cubic InAl3P4 in P-43m, germanium at the indium position, atomically ordered alloy by DD-RSH-CAM (remark: this method missed its lab check on levels) => free-to-bound emission linewidth at 300 K (hole capture in charge state 0) 0.23 eV
a-HfAl2O5, one Kr atom, lowest-energy interstitial site of one cell, centre 2.09 Å from the nearest pristine host atom, shortest contact with the host Kr···O 2.62 Å by r2SCAN+rVV10 (remark: not checked against measurements; a learned potential made the glass; bonds of the glass change) => solution energy (relative to the free gas, negative if bound) 2.75 eV, zero-point energy (ZPE) contribution to the energy of solution 0.03 eV
amorphous mixed oxide of indium, gallium and zinc in the atomic proportions 1:3:6, O atom (bonded to 2 In and 2 Zn; 3.85 Å from the defect) at interstitial H (charge -1; as H on metal; nearest metals Zn at 1.6 Å, Zn at 1.9 Å, Zn at 2.7 Å, Ga at 2.9 Å and Zn at 3.3 Å) by DFT-r2SCAN (remark: such values missed their lab check; a learned potential made the glass; usually not the lowest form at this charge; includes a lasting rearrangement of the glass; the sign means little, as η is near 1) => ¹⁷O C_Q 1.84 MHz, quadrupolar asymmetry 0.99
reaction Ni(dmap)2* → Ni(dmap)* + dmap* on Ni/Si-terminated NiSi(111) precovered with 13.0 Si per nm², 1.54 nm² cell, dmap: 1-dimethylamino-2-propoxide by optB88-vdW//rev-vdW-DF2 (remark: the same calculation in rev-vdW-DF2 missed its lab check on clean surfaces' barriers; the search may have missed a lower arrangement of the layer; the clean surface was searched harder than the layer; it binds differently on the clean surface; the clean surface's cell may differ in width) => transition-state destabilisation relative to the clean surface, both energies referenced to the gas (positive = less stable) 2.71 eV
vacant N site near the boundary between Al2O3 and Al0.25Ga0.75N(0001), 0.9 Å into the Al0.25Ga0.75N from interface 2, the N face, (000-1), of Al0.25Ga0.75N against Al2O3, total charge +2, reaction: H in the N vacancy → the vacancy + H on a nearby anion by HISS (remark: one path at one site in one model; not checked against measurements) => ΔE‡ (forward) 2.13 eV
hexagonal Ti in P63/mmc, Ru impurity by optB86b-vdW on r2SCAN geometries (remark: the same calculation in r2SCAN missed its lab check) => equilibrium interstitial diffusion activation energy Q, measured from its lowest-energy site 1.58 eV
W(110) with one threefold-site O atom per two top-layer W atoms (2×1 periodicity), surface W atom (bonded to H, O and 10 W, and to S of the adsorbate; 1.1 Å below the adsorbate-free surface's top heavy atom) beside reacted EtSH (split into C2H5S (on W) and H (on W)), surface coverage 0.88 nm⁻² by r2SCAN on r2SCAN+rVV10 geometries (remark: other products may be lower) => Bader atomic charge q(W) in the electronic ground state 0.69 e, Bader charge on W in the core-hole state, including the charge of the hole 0.12 e
pre-reactive complex for the protonolysis reaction Ga(CH3)3 + PH3 → Ga(CH3)2(PH2) + CH4 in the gas phase, multiplicity: singlet by PBE0-D3(BJ)//ωB97X-D3(BJ) (remark: not checked against measurements) => relative enthalpy at 298 K (vs. separated reactants) -35.4 kJ mol⁻¹
orthorhombic ZrSi2 in Cmcm, argon hopping between interstitial positions, Ar substitutional on a Si site by kick-out in the ground state, highest saddle of [100] migration, Ar coordinated by 3 Zr + 8 Si, host Si atoms off their lattice sites by DFT-r2SCAN => Ar LVM energy (lowest of 3 modes, fixed host) 20 meV, Ar vibrational energy ħω (middle of three modes, frozen host lattice) 22 meV, energy of the highest of the three local vibrational modes of Ar in a frozen host lattice 35 meV
Al(111) (clean), band of the skeletal bend at C bonded to Mo and O (mixed with the skeletal bend at Mo bonded to three Al and five C; the 2nd highest in wavenumber of 4 such; 4 modes per cell) at the reacting site after the step Mo(CO)6 → Mo(CO)5* + CO*, computational cell 1.1 nm² in area by rev-vdW-DF2 (remark: not checked against measurements; the product may have lower forms) => IR intensity per cell with the field normal to the surface 2.7 km/mol
reaction Al(C2H5)3(g) + 1/2 [Cu(Me-amd)]2(g) → Cu(s) + Al(Me-amd)(C2H5)2(g) + C2H4(g) + 1/2 H2(g), Me-amd: N,N'-dimethylacetamidinate by ωB97M-V with measured sublimation enthalpies (remark: this method missed its lab check) => ΔH_rxn(298 K) -1.27 eV
the reaction ZnF* + H* → Zn* + HF* on Pt(111) by r2SCAN+rVV10//rev-vdW-DF2 (remark: this method puts whole depositions too far uphill) => reaction energy for separately adsorbed reactants and products 0.90 eV